Compound  Space group  System  Theory  DOS at EF [states/(eV atom)]
Mo  Im-3m  randomly placed Si atoms on Mo sites, 6.0 per 100 lattice sites  LDA on PBEsol geometries  0.57
copper dialuminide  #140  freestanding 1.41-nm-thick (110)-oriented thin film, 13-layer slab, Al-terminated on both sides, outermost Al–Al interlayer spacing 1.35 Å before relaxation  RPBE on rescaled r2SCAN geometries  0.362